Computed values

formula, symmetry, functional, result
SnRuS, P21/c, r2SCAN, average net Bader charge per Sn atom 0.61 e; average net Bader charge per Ru atom 0.01 e; average net Bader charge per S atom -0.62 e
ScMgRh4Al2, P4/mmm, r2SCAN, average net Bader charge per Sc atom 1.58 e; average net Bader charge per Mg atom 1.60 e; average net Bader charge per Rh atom -1.68 e; average net Bader charge per Al atom 1.77 e
RbOs2O6, Fd-3m, r2SCAN, average net Bader charge per Rb atom 0.92 e; average net Bader charge per Os atom 2.52 e; average net Bader charge per O atom -0.99 e
La2Mo2C3, P21/c, r2SCAN, average net Bader charge per La atom 1.42 e; average net Bader charge per Mo atom 1.00 e; average net Bader charge per C atom -1.61 e
ThCr2Si2-type NdIr2Si2, -, r2SCAN, average net Bader charge per Nd atom 1.63 e; average net Bader charge per Ir atom -1.52 e; average net Bader charge per Si atom 0.71 e
Y2AgSe, Cmcm, r2SCAN, average net Bader charge per Y atom 1.66 e; average net Bader charge per Ag atom -1.68 e; average net Bader charge per Se atom -1.65 e
Y7C2NI12, P-1, r2SCAN+rVV10, average net Bader charge per Y atom 1.90 e; average net Bader charge per C atom -1.54 e; average net Bader charge per N atom -1.82 e; average net Bader charge per I atom -0.70 e
CaSnIrO6, P-31c, r2SCAN, average net Bader charge per Ca atom 1.67 e; average net Bader charge per Sn atom 2.54 e; average net Bader charge per Ir atom 2.29 e; average net Bader charge per O atom -1.08 e
Cu2ZrTe2Se, C2/m, r2SCAN, average net Bader charge per Cu atom 0.21 e; average net Bader charge per Zr atom 1.77 e; average net Bader charge per Te atom -0.72 e; average net Bader charge per Se atom -0.74 e
FeNi14Zn, Amm2, r2SCAN, average net Bader charge per Fe atom 0.45 e; average net Bader charge per Ni atom -0.05 e; average net Bader charge per Zn atom 0.23 e
CrRh5Zn2, I4/mmm, r2SCAN, average net Bader charge per Cr atom 1.05 e; average net Bader charge per Rh atom -0.36 e; average net Bader charge per Zn atom 0.39 e
Mo3Al2C, P4132, r2SCAN, average net Bader charge per Mo atom 0.12 e; average net Bader charge per Al atom 0.58 e; average net Bader charge per C atom -1.51 e
cryolite-type Na3ScCl6, -, r2SCAN, average net Bader charge per Na atom 0.89 e; average net Bader charge per Sc atom 2.03 e; average net Bader charge per Cl atom -0.79 e
RhGaAl4, I41/amd, r2SCAN, average net Bader charge per Rh atom -4.14 e; average net Bader charge per Ga atom -2.41 e; average net Bader charge per Al atom 1.64 e
BaCuBi, P-6m2, r2SCAN+rVV10, average net Bader charge per Ba atom 1.28 e; average net Bader charge per Cu atom -0.27 e; average net Bader charge per Bi atom -1.01 e
Zr2VRh5, Pbam, r2SCAN, average net Bader charge per Zr atom 1.72 e; average net Bader charge per V atom 1.20 e; average net Bader charge per Rh atom -0.93 e